DFT results

According to PET-MAD-S 1.6 (machine-learned potential), triclinic Pd$_{8}$Se$_{7}$S (space group #1) has a volume per atom of 19.6 Å3/atom.

According to PBEsol, BaSrTi2O6 (space group Fm-3m) has a volume per atom of 12.2 Å3/atom.